First-principles data

r²SCAN+U predicts that SrCa7Mn7TiO24 [R3m] has a net magnetization of 0.083 T.